DFT results

zinc-blende-type GaN alloyed with Ca and Ti at cation fractions of 4.17% and 4.17%, respectively, stress-free, one quasi-random Ga44Ca2Ti2N48 cell by r²SCAN+rVV10 -> effective coordination number of Ga 4.0, mean interatomic distance from Ga to its bonded neighbors 1.948 Å, effective coordination number of Ti 4.0, mean interatomic distance from Ti to its bonded neighbors 1.925 Å, effective coordination number of Ca 4.0, mean interatomic distance from Ca to its bonded neighbors 2.221 Å
wurtzite GaN with Ca on 16.7% of the cation sites and Ge on 16.7% of the cation sites, stress-free, one quasi-random Ga32Ca8Ge8N48 cell by r²SCAN+rVV10 -> effective coordination number of Ga 3.9, mean interatomic distance from Ga to its bonded neighbors 1.950 Å, effective coordination number of Ca 4.0, mean interatomic distance from Ca to its bonded neighbors 2.261 Å, effective coordination number of Ge 3.9, mean interatomic distance from Ge to its bonded neighbors 1.880 Å
GaN in the NaCl (B1) structure containing 6.25% zinc and 2.08% molybdenum on the metal sites, stress-free, one quasi-random Ga44Zn3MoN48 cell by r²SCAN+rVV10 -> effective coordination number of Ga 5.9, mean interatomic distance from Ga to its bonded neighbors 2.104 Å, effective coordination number of Zn 5.9, mean interatomic distance from Zn to its bonded neighbors 2.179 Å, effective coordination number of Mo 4.7, mean interatomic distance from Mo to its bonded neighbors 1.974 Å
wz-GaN:Ca,Hf with 16.7% Ca and 16.7% Hf as percentages of all cation sites, stress-free, one quasi-random Ga32Ca8Hf8N48 cell by r²SCAN+rVV10 -> effective coordination number of Ga 3.9, mean interatomic distance from Ga to its bonded neighbors 1.962 Å, effective coordination number of Ca 4.0, mean interatomic distance from Ca to its bonded neighbors 2.287 Å, effective coordination number of Hf 4.0, mean interatomic distance from Hf to its bonded neighbors 2.048 Å
wz-GaN:Ca,Zr with 8.33% Ca and 8.33% Zr as percentages of all cation sites, (0001) film at 0% biaxial strain, one quasi-random Ga40Ca4Zr4N48 cell by r²SCAN+rVV10 -> effective coordination number of Ga 3.9, mean interatomic distance from Ga to its bonded neighbors 1.954 Å, effective coordination number of Ca 4.0, mean interatomic distance from Ca to its bonded neighbors 2.266 Å, effective coordination number of Zr 4.1, mean interatomic distance from Zr to its bonded neighbors 2.075 Å
wurtzite-structure GaN with 41.7% of its cation sites occupied by In, stress-free, one quasi-random Ga28In20N48 cell by r²SCAN+rVV10 -> effective coordination number of Ga 4.0, mean interatomic distance from Ga to its bonded neighbors 1.965 Å, effective coordination number of In 4.0, mean interatomic distance from In to its bonded neighbors 2.133 Å, effective coordination number of N 3.8, mean interatomic distance from N to its bonded neighbors 2.016 Å
wz-GaN:Li,P with 12.5% Li and 12.5% P as percentages of all cation sites, stress-free, one quasi-random Ga36Li6P6N48 cell by r²SCAN+rVV10 -> effective coordination number of Ga 3.8, mean interatomic distance from Ga to its bonded neighbors 1.930 Å, effective coordination number of P 3.7, mean interatomic distance from P to its bonded neighbors 1.678 Å, effective coordination number of Li 3.6, mean interatomic distance from Li to its bonded neighbors 1.997 Å
wz-GaN:Ca,Ta with 25% Ca and 12.5% Ta as percentages of all cation sites, stress-free, one quasi-random Ga30Ca12Ta6N48 cell by r²SCAN+rVV10 -> effective coordination number of Ga 3.7, mean interatomic distance from Ga to its bonded neighbors 1.958 Å, effective coordination number of Ta 3.9, mean interatomic distance from Ta to its bonded neighbors 1.952 Å, effective coordination number of Ca 4.0, mean interatomic distance from Ca to its bonded neighbors 2.270 Å
(Ga, Ta) co-doped anatase TiO2 (1 Ga_Ti + 1 Ta_Ti in 16 f.u.), lowest arrangement found, stress-free, space group Pmm2 by r²SCAN+rVV10 (remark: not checked against measurements) -> effective coordination number of Ga 5.9, Δr_max(Ga) from the ideal site 0.00 Å, ⟨Ta–X⟩ bond length 1.967 Å, smallest nearest-neighbor distance around Ta 1.939 Å, effective coordination number of Ta 5.9, Δr_max(Ta) from the ideal site 0.00 Å
zinc blende GaN with Sb on 8.33% of the cation sites, stress-free, one quasi-random Ga44Sb4N48 cell by r²SCAN+rVV10 -> effective coordination number of Ga 4.0, mean interatomic distance from Ga to its bonded neighbors 1.953 Å, effective coordination number of Sb 3.8, mean interatomic distance from Sb to its bonded neighbors 2.176 Å, effective coordination number of N 3.9, mean interatomic distance from N to its bonded neighbors 1.960 Å
layered hexagonal (held flat) GaN with Zn on 4.17% of the cation sites and Si on 4.17% of the cation sites, stress-free, one quasi-random Ga44Zn2Si2N48 cell by r²SCAN+rVV10 -> effective coordination number of Ga 3.5, mean interatomic distance from Ga to its bonded neighbors 1.936 Å, effective coordination number of Zn 3.3, mean interatomic distance from Zn to its bonded neighbors 1.978 Å, effective coordination number of Si 4.0, mean interatomic distance from Si to its bonded neighbors 1.822 Å
wurtzite Ga0.75Sc0.25N with B on 8.33% of the cation sites, stress-free, one quasi-random Ga32Sc12B4N48 cell by r²SCAN+rVV10 -> effective coordination number of Ga 4.0, mean interatomic distance from Ga to its bonded neighbors 1.951 Å, effective coordination number of B 2.9, mean interatomic distance from B to its bonded neighbors 1.503 Å, effective coordination number of Sc 3.9, mean interatomic distance from Sc to its bonded neighbors 2.075 Å
polar o-ZrO2 with 12.5% of the cations replaced by Ga and 3.12% of the O sites left vacant as compensation, (111) film at +2% biaxial strain, one quasi-random Zr28Ga4O62 cell by r²SCAN+rVV10 (remark: the polar phase is strongly distorted) -> effective coordination number of Ga 4.8, mean interatomic distance from Ga to its bonded neighbors 1.946 Å, effective coordination number of Zr 6.2, mean interatomic distance from Zr to its bonded neighbors 2.133 Å, effective coordination number of O 3.1, mean interatomic distance from O to its bonded neighbors 2.107 Å
planar-constrained hexagonal h-GaN with 33.3% of the cations replaced by Sc, clamped to the wurtzite phase's (0001) plane at -3% biaxial strain, one quasi-random Ga32Sc16N48 cell by r²SCAN+rVV10 -> effective coordination number of Ga 3.2, mean interatomic distance from Ga to its bonded neighbors 1.853 Å, effective coordination number of Sc 3.9, mean interatomic distance from Sc to its bonded neighbors 2.052 Å, effective coordination number of N 3.2, mean interatomic distance from N to its bonded neighbors 1.901 Å
wurtzite-structure GaN with 16.7% of its cation sites occupied by Y, (0001) film at +3% biaxial strain, one quasi-random Ga40Y8N48 cell by r²SCAN+rVV10 -> effective coordination number of Ga 4.0, mean interatomic distance from Ga to its bonded neighbors 1.984 Å, effective coordination number of Y 4.1, mean interatomic distance from Y to its bonded neighbors 2.251 Å, effective coordination number of N 3.7, mean interatomic distance from N to its bonded neighbors 2.005 Å
planar-constrained hexagonal h-GaN with 25% of the cations replaced by B, stress-free, one quasi-random Ga36B12N48 cell by r²SCAN+rVV10 -> effective coordination number of Ga 3.3, mean interatomic distance from Ga to its bonded neighbors 1.890 Å, effective coordination number of B 2.9, mean interatomic distance from B to its bonded neighbors 1.493 Å, effective coordination number of N 2.3, mean interatomic distance from N to its bonded neighbors 1.668 Å